DFT results

Compound, System, Theory, Remark, "Fermi level, counted upwards from the conduction band minimum, at which the ion takes two electrons and parts into a neutral O vacancy and a distant ion (charge +1) [eV]"
fluorine substituting for oxygen in amorphous gallium zinc oxide with Ga:Zn = 5:1, "at the position of a host O atom formerly bound to Ga (1.87 Å), Ga (1.93 Å) and Ga (1.95 Å)", hybrid DFT (HSE06), a learned potential made the glass; not checked against measurements; one site in one model; includes a lasting rearrangement of the glass, 0.15